formula	space group	case	measured	method	remark	result
L10 PdMn	#123	-	PdMn (CuAuI type, P4/mmm): ordered moment 4.4 μB (for Mn, 298 K, neutron diffraction)	rSCAN	-	density of electronic states g(E) within roughly 0.4 eV on either side of the Fermi level 0.349 states/eV per atom; largest local spin magnetic moment μ_spin 3.999 Bohr magnetons
WTiNb2S8	#8	-	-	DFT-LDA	-	density of electronic states g(E) within roughly 0.4 eV on either side of the Fermi level 0.373 states/eV per atom
Al6N5As	#156	-	-	DFT-LDA	-	density of electronic states g(E) within roughly 0.4 eV on either side of the Fermi level 0.104 states/eV per atom
Hf3NbO8	#10	ε = +3% along [010], all other strain components zero	-	DFT (PBE)	doubtful	density of electronic states g(E) within roughly 0.4 eV on either side of the Fermi level 0.300 states/eV per atom
Zr2HfN3	#187	-	-	RPBE	-	density of electronic states g(E) within roughly 0.4 eV on either side of the Fermi level 0.253 states/eV per atom
Ni4LuP2	#136	-	-	DFT-LDA	-	density of electronic states g(E) within roughly 0.4 eV on either side of the Fermi level 0.668 states/eV per atom
WSeO6	#51	-	-	DFT (PBE)	-	density of electronic states g(E) within roughly 0.4 eV on either side of the Fermi level 0.376 states/eV per atom
NbSi3C2Ge2	P3m1	at 2 GPa	-	DFT-LDA	-	density of electronic states g(E) within roughly 0.4 eV on either side of the Fermi level 0.375 states/eV per atom